First-principles data

formula & symmetry & method & result \\
\hline
In2MgSe2S2 & #166 & r2SCAN + SOC & intrinsic a-axis conductivity per unit relaxation time (σa/τ) at T = 900 K 0.00055 ×10¹⁸ per Ω m s; undoped electrical conductivity over relaxation time along the c axis at 900 K 0.00033 ×10¹⁸ per Ω m s \\
CuNa5O2S & #123 & r²SCAN & band center of the strongest IR absorption 664 1/cm; IR intensity of the most intense mode 730 km/mol; summed IR intensity ΣI_IR 2090 km/mol; highest polar longitudinal optical phonon frequency 719 1/cm \\